Calculated properties

| Crystal | Symmetry | System | Method | Remark | Surface formation energy [J/m²] |
|---|---|---|---|---|---|
| NbMgO₃ | R3c | (101̄4) face | r2SCAN | - | 1.28 |
| CuNi₄Co₃ | R3̄m | (011̄5) face | r2SCAN | - | 2.28 |
| SnInFe₆ | P6̄m2 | (0001) face | r2SCAN | - | 1.58 |
| Ba₂SbI | R3̄m | (0001) face | r2SCAN | may be polar | 0.58 |
| NiFeAcGe₂ | I4̄m2 | (1 0 3) face | r2SCAN | - | 1.01 |
| RbTlBr4 | I41/a | (110) surface | r2SCAN+rVV10 | - | 0.19 |
| CdTeO₂F₂ | Cmcm | (1 1 0) face | r2SCAN | - | 0.45 |
| LiMgPdSn-type CoFeMnGe | - | (1 1 1) face | r2SCAN | - | 1.77 |